Calculated properties

formula  system  theory  remark  one third of the trace of the 177Hf hyperfine tensor A, atom with the most spin, charge state 0 [MHz]
interstitial H near the interface of orthorhombic HfO2(100) on amorphous SiO2  1.8 Å into the amorphous SiO2 from interface 1, bonded to 1 O at charge +1, bonded to 1 Si at charge -1  HSE06 hybrid DFT  one site in one model; the H stays a proton, with its electrons on the stack's own atoms; this method missed its lab check  375.4